Simulation summary

1. Zr₃NbC₄ in #166, +2% equibiaxial strain in (0001): DFT-PBEsol lattice constant a 3.325 Å, c-axis length 31.59 Å, calculated density 6.828 g/cm^3, mean nearest-neighbour (NN) spacing 2.316 Å, shortest Nb–neighbor distance in the first coordination shell 2.279 Å, longest Nb–neighbour distance in the first coordination sphere 2.279 Å
2. Ti2TaNbSi2Ge2 in Pmm2, +2% biaxial strain in the (010) plane: DFT-PBEsol total density of states (TDOS) at E_F 0.492 states/eV per atom